Formula & Space group & Functional & Formation energy [eV per atom] \\
\hline
KLiMnO3 & Cmcm & PBE+U & -1.94 \\